Simulation summary

| Formula | Space group | System | Theory | Result |
|---|---|---|---|---|
| RbAsF6 | R-3 | at 3 GPa | DFT-PBE | volume per atom 15.0 Å3/atom |
| Mo2NbW2C5 | R-3m | at 10 GPa | MS2 | DOS near E_F (about ±0.2 eV) 0.506 states/eV per atom |
| SnZrS₂Te₂ | - | sheet, +1.5% biaxial strain in its plane | DFT-r2SCAN | DOS near E_F (about ±0.2 eV) 0.277 states/eV per atom |
| MnFeCo₃Ni₃ | P4̄m2 | +1.2% biaxial strain in the (001) plane | DFT-PBEsol | DOS near E_F (about ±0.2 eV) 1.123 states/eV per atom; spin polarization P close to the Fermi level -2.54 %; maximum site-projected spin moment 2.792 Bohr magnetons; strain energy 2.046 meV atom⁻¹; mean in-plane stress σ_∥ (positive = tensile) 2.656 GPa |